{"compound": "LaRuFeSi2", "space_group": "I-4m2", "method": "r2SCAN-L", "remark": "doubtful: it includes the strain energy of another functional's geometry", "formation energy [eV atom⁻¹]": -0.67}